According to r²SCAN, the (010) surface of HfZr3S6 in C2/m (16.0 Å film) has a surface energy of 0.74 J/m2.